{"formula": "orthorhombic Fe-Co-Pt compound Fe5CoPt4 (110)", "sg": "Pmmm, no. 47", "case": "d_slab = 8.6 Å", "xc": "optB88-vdW", "work function φ [eV]": 4.97}
{"formula": "Au3In3Sn", "sg": "R-3", "xc": "r²SCAN", "D(E) averaged from about 0.4 eV below to about 0.4 eV above E_F [states/eV per atom]": 0.379}
{"formula": "monoclinic AuSb2S2", "sg": "P21/m, no. 11", "case": "2D slab, 2-layer", "xc": "MS-B86bl", "remark": "doubtful: the k-mesh, or the interpolation on it, may be too coarse", "D(E) averaged from about 0.2 eV below to about 0.2 eV above E_F [states/eV per atom]": 0.203}
{"formula": "C14 Laves phase Mg2Cu3Si", "xc": "HSE03", "D(E) averaged from about 0.4 eV below to about 0.4 eV above E_F [states/eV per atom]": 0.194}
{"formula": "K4Hf5O12", "sg": "P-3m1", "case": "neutral O vacancy (3-fold site), 42-atom cell, from the pure elements", "xc": "SOGGA", "remark": "doubtful: it includes the strain energy of another functional's geometry", "defect formation enthalpy ΔH_f [eV]": 6.42}
{"formula": "triclinic Al2PAs", "sg": "P-1, no. 2", "xc": "HISS+SOC", "computed energy band gap [eV]": 0.00}
{"formula": "rhombohedral Ti2ZrMoC4 (titanium zirconium molybdenum carbide)", "sg": "R3m, no. 160", "xc": "GGA-PBEsol", "atomic volume [Å^3/atom]": 10.6}
{"formula": "tetragonal Ca-Mg-Bi compound CaMgBi", "sg": "I4/mmm, no. 139", "xc": "r2SCAN+SOC", "D(E) averaged from about 0.2 eV below to about 0.2 eV above E_F [states/eV per atom]": 0.207}